Simulation summary

## molybdenum ditelluride (MoTe2) [No. 187], 2D form, layer count 1
HSE12 results
E_vac − E_VBM: 5.28 eV
observed: MoTe2 (P63/mmc): ionisation energy = 4.9 eV ((0001) face, photoemission)